- a-InGaZnO₄ (low density, 4.75 g/cc), In atom (bonded to 5 O; 3.54 Å from the defect) at an O vacancy holding two H (charge +2; as one H on metal and a hydroxyl; the missing O was bonded to 1 In and 3 Zn; nearest metals Zn at 1.9 Å, In at 1.9 Å, Zn at 2.0 Å, Zn at 3.1 Å and Zn at 3.2 Å): r²SCAN (remark: not checked against measurements; a learned potential made the glass; without the cell's charged background, about 0.2 eV higher per unit of positive charge; with the core hole its sign may differ) ΔE_B(In 1s, initial state) with respect to the pristine-film In average 0.16 eV, initial-state indium 1s core-electron binding energy minus that of the same atom without the defect -0.01 eV
- amorphous indium gallium oxide with an atomic In:Ga ratio of 3:1, In atom (bonded to 5 O; 3.74 Å from the defect) at an O vacancy (charge 0; the missing O was bonded to 2 In and 1 Ga; nearest metals Ga at 1.6 Å, In at 2.2 Å, In at 2.6 Å, Ga at 3.0 Å and In at 3.6 Å): r²SCAN (remark: not checked against measurements; a learned potential made the glass; with the core hole its sign may differ) ΔE_B(In 1s, initial state) with respect to the pristine-film In average -0.12 eV, initial-state indium 1s core-electron binding energy minus that of the same atom without the defect -0.10 eV
- a-In–Ga–Zn–O with cation ratio In:Ga:Zn = 2:1:1, In atom (bonded to 5 O; 3.48 Å from the defect) at interstitial H (charge +1; as a hydroxyl; nearest metals Ga at 2.4 Å, In at 2.7 Å, In at 2.8 Å, Ga at 2.9 Å and Zn at 3.0 Å): r²SCAN (remark: not checked against measurements; a learned potential made the glass; without the cell's charged background, about 0.2 eV higher per unit of positive charge; with the core hole its sign may differ) ΔE_B(In 1s, initial state) with respect to the pristine-film In average 0.18 eV, initial-state indium 1s core-electron binding energy minus that of the same atom without the defect 0.09 eV
- amorphous In-Zn oxide (In:Zn = 1:1), In atom (neighbours O at 2.12, 2.13, 2.15, 2.20 and 2.23 Å; nearest metal Zn at 3.11 Å; 3.04 Å from the defect) at interstitial H (charge +1; as a hydroxyl; nearest metals In at 2.6 Å, Zn at 2.6 Å, In at 2.7 Å, In at 2.9 Å and In at 3.0 Å): r²SCAN (remark: not checked against measurements; a learned potential made the glass; includes a lasting rearrangement of the glass; without the cell's charged background, about 0.2 eV higher per unit of positive charge; with the core hole its sign may differ) ΔE_B(In 1s, initial state) with respect to the pristine-film In average 0.18 eV, initial-state indium 1s core-electron binding energy minus that of the same atom without the defect 0.32 eV
- amorphous In-Ga-Zn oxide (In:Ga:Zn = 10:1:1), In atom (bonded to 6 O; 2.89 Å from the defect) at interstitial H (charge +1; as a hydroxyl; nearest metals In at 2.5 Å, In at 2.6 Å, In at 2.6 Å, In at 2.9 Å and In at 3.1 Å): r²SCAN (remark: not checked against measurements; a learned potential made the glass; without the cell's charged background, about 0.2 eV higher per unit of positive charge; with the core hole its sign may differ) ΔE_B(In 1s, initial state) with respect to the pristine-film In average -0.16 eV, initial-state indium 1s core-electron binding energy minus that of the same atom without the defect 0.21 eV
- a-In–Ga–Zn–O with cation ratio In:Ga:Zn = 5:1:6, In atom (bonded to 6 O; 2.24 Å from the defect) at interstitial H (charge -1; as a hydroxyl; nearest metals In at 2.2 Å, Zn at 2.4 Å, Zn at 2.5 Å, In at 2.5 Å and In at 2.9 Å): r²SCAN (remark: not checked against measurements; a learned potential made the glass; metals trap two of the electrons, and in HSE06 such forms are almost never as stable as charge +1; includes a lasting rearrangement of the glass; without the cell's charged background, about 0.2 eV higher per unit of positive charge; with the core hole its sign may differ) ΔE_B(In 1s, initial state) with respect to the pristine-film In average 0.01 eV, initial-state indium 1s core-electron binding energy minus that of the same atom without the defect 0.42 eV
- amorphous form of In₂O₃, In atom (bonded to 4 O; to 5 O without the defect; 3.29 Å from the defect) at interstitial H (charge +1; as a hydroxyl; nearest metals In at 2.7 Å, In at 2.8 Å, In at 3.1 Å, In at 3.2 Å and In at 3.2 Å): r²SCAN (remark: not checked against measurements; a learned potential made the glass; includes a lasting rearrangement of the glass; without the cell's charged background, about 0.2 eV higher per unit of positive charge; with the core hole its sign may differ) ΔE_B(In 1s, initial state) with respect to the pristine-film In average 0.19 eV, initial-state indium 1s core-electron binding energy minus that of the same atom without the defect 0.20 eV
- a-In–Ga–Zn–O with cation ratio In:Ga:Zn = 3:1:2, In atom (bonded to 5 O; to 6 O without the defect; 2.42 Å from the defect) at an O vacancy holding two H (charge 0; as two H on metals; the missing O was bonded to 2 In and 1 Ga; nearest metals Ga at 1.8 Å, In at 2.1 Å, In at 2.4 Å, Ga at 3.4 Å and Zn at 3.5 Å): r²SCAN (remark: not checked against measurements; a learned potential made the glass; with the core hole its sign may differ) ΔE_B(In 1s, initial state) with respect to the pristine-film In average -0.21 eV, initial-state indium 1s core-electron binding energy minus that of the same atom without the defect 0.21 eV